According to PBEsol, tetragonal zirconium oxysulfide has a c33 of 314.2 GPa, a c44 of 99.86 GPa, a Poisson's ratio from the Hill-averaged bulk and shear moduli of 0.276, a polycrystalline longitudinal sound velocity of 7.374 km s⁻¹, a vt (polycrystal) of 4.104 km s⁻¹ and a Debye characteristic temperature from elastic data of 572.3 K.